HSE06-D3(BJ)//r2SCAN+rVV10 run on (101)-oriented α-cristobalite SiO2 with 4.9 single surface silanol groups per square nanometer, etch step (*O)SiF2(CH3) + H2O(g) → *OH + SiF2(CH3)(OH)(g) (H2O breaking the last Si-O back bond), 1.63 nm² surface cell (remark: r2SCAN+rVV10 missed its lab check on barriers) finished: activation barrier (from the adsorbed state) = 1.60 eV, transition-state energy (relative to the separated reactants) = 0.95 eV, reverse barrier (from the adsorbed products) = 1.26 eV
RPBE//r2SCAN+rVV10 run on otherwise clean Si(001)-2×1 with in-plane strain ε∥ = +3.0%, reaction SiH3* → SiH2* + H* (decomposition of an adsorbed fragment; the group's H moves to a surface Si atom that is two bonds from its site) at the two atoms of one dimer (Si-SiH3 and Si-H), 2.51 nm² surface cell (remark: r2SCAN+rVV10 missed its lab check on barriers; a bare dimer is flat rather than buckled in some state; a spin crossing wasn't calculated; on this stretched face a flat dimer may be lower) finished: activation barrier (largest rise from a minimum to a saddle) = 1.12 eV
ωB97M-V//r2SCAN+rVV10 run on GaF3(01-12) surface at its five-coordinated site, ligand transfer F* + HCOOH → HCOO* + HF, which hands HCOO to a top Ga atom (originally bonded to 5 F), 2.01 nm² surface cell (remark: r2SCAN+rVV10 missed its lab check on barriers; a lower path may exist) finished: activation barrier (from the adsorbed state) = 1.33 eV, transition-state energy (relative to the separated reactants) = -0.57 eV, reverse barrier (from the adsorbed products) = 1.90 eV, overall barrier (largest rise from any state to a later one, desorption included) = 1.33 eV
HSE06-D3(BJ)//r2SCAN+rVV10 run on Si0.5Ge0.5(100)(2×1)-H with all dimer atoms singly H-terminated, reaction Si-H* + Sn(NMe2)4 → Si-Sn(NMe2)3* + HNMe2 (ligand exchange on a hydrogen-ended surface), 1.22 nm² surface cell (remark: not checked against measurements; one random arrangement of the alloy; the saddle may be that of another motion) finished: activation barrier (largest rise from a minimum to a saddle) = 0.49 eV, transition-state energy (relative to the separated reactants) = -0.34 eV, reverse barrier (largest rise from a minimum to a saddle) = 0.57 eV
rev-vdW-DF2//r2SCAN+rVV10 run on non-crystalline Si2N2O with functional groups at areal densities of 1.7 nm⁻² (NH2), 3.4 nm⁻² (OH) and 3.4 nm⁻² (NH), etch step (*NH)(*O)SiF2 + H2O(g) → (*NH)SiF2(OH) + *OH (H2O breaking the Si-O back bond; once the site has reacted with 1 HF), Si centre, initial d(Si–F) = 1.58, 1.60 Å, d(Si–O) = 1.62 Å, d(Si–N) = 1.68 Å, breaking the bond initially 1.62 Å long, 1.18 nm² cell (remark: r2SCAN+rVV10 missed its lab check on barriers; a higher saddle may lie on the way; its edge-sharing tetrahedra may be unusually reactive; one patch of a glass that a learned potential made; one site of one small amorphous model; the surface is metastable, as it has a lower form) finished: activation barrier (from the adsorbed state) = 1.70 eV
rev-vdW-DF2//r2SCAN+rVV10 run on H-covered Ge(111) with one adatom bound to each topmost Ge, etch step (*Ge)SiH2(OH) + H2O(g) → *GeH + SiH2(OH)2(g) (H2O breaking the last Si-Ge back bond), 1.25 nm² surface cell (remark: r2SCAN+rVV10 missed its lab check on barriers) finished: activation barrier (from the adsorbed state) = 1.09 eV, transition-state energy (relative to the separated reactants) = 0.72 eV, reverse barrier (from the adsorbed products) = 1.50 eV
RPBE//r2SCAN+rVV10 run on β-phase Si3N4(0001) at coverages of 6.0 NH2 nm⁻² and 6.0 NH nm⁻², reaction N-SiH(NH2)(NMe2)* + NH3 → N-SiH(NH2)2* + HNMe2 (co-reactant's ligand exchange; following N-H* + SiH(NMe2)3 → N-SiH(NMe2)2* + HNMe2 and then N-SiH(NMe2)2* + NH3 → N-SiH(NH2)(NMe2)* + HNMe2; the grafted Si is bonded to one NH of the surface), 1.50 nm² supercell (remark: r2SCAN+rVV10 missed its lab check on barriers) finished: activation barrier (from the adsorbed state) = 1.69 eV, transition-state energy (relative to the separated reactants) = 1.62 eV, reverse barrier (from the adsorbed products) = 1.61 eV
r2SCAN+rVV10 run on hydroxylated α-Al2O3(0001), with 15.3 bridging OH per nm², reaction O-H* + (O)2TiCl2* → (O)3TiCl* + HCl (later ligand exchange; following O-H* + TiCl4 → O-TiCl3* + HCl and then O-H* + O-TiCl3* → (O)2TiCl2* + HCl; the grafted Ti is bonded to two O and one OH of the surface), 1.37 nm² cell (remark: this method missed its lab check on barriers; a higher saddle may lie on the way; a lower path may exist; the products lie above the transition state; the saddle covers only part of the step) finished: activation barrier = 0.46 eV, overall barrier (largest rise from any state to a later one, desorption included) = 1.11 eV
rev-vdW-DF2//r2SCAN+rVV10 run on hydroxylated TiO2 (anatase) (001), 4.7 terminal OH/nm^2, reaction O-H* + SiH(NMe2)3 → O-SiH(NMe2)2* + HNMe2 (first ligand exchange), 1.28 nm² surface cell (remark: r2SCAN+rVV10 missed its lab check on barriers; a barrierless path may exist; a higher saddle may lie on the way; a lower path may exist; the saddle covers only a later part of the step) finished: activation barrier (from the start of the path) = 0.44 eV, transition-state energy (relative to the separated reactants) = -0.63 eV
RPBE//r2SCAN+rVV10 run on adsorbate-free, TiO2-terminated (001) slab of tetragonal SrTiO3, etch step *OH + *OH → *O + H2O(g) (H2O forming from OH and a neighbouring OH; once the site has reacted with 2 HCl), 1.21 nm² surface cell (remark: not checked against measurements; the initial surface may have a lower form) finished: activation barrier = 0.73 eV, reverse barrier (from the adsorbed products) = 0.16 eV
r2SCAN+rVV10 run on amorphous Al3O3N, reaction Al-O + NH3 → Al-NH2 + H-O of one molecule with one Al-O bond, at one 1.98 Å bond picked as typical, with the attacked Al bonded to 3 O and 2 N, and the leaving O to 3 Al at angles of 88° and 123° to the bond (remark: barely checked against measurements; a learned potential made the glass; other bonds change too; probably about 0.2 eV too low, to judge by coupled cluster on molecules; the search is unsure in glasses with a metal; next to no barrier is left with zero-point energy) finished: activation barrier (from the molecule's lowest state beside the bond) = 0.05 eV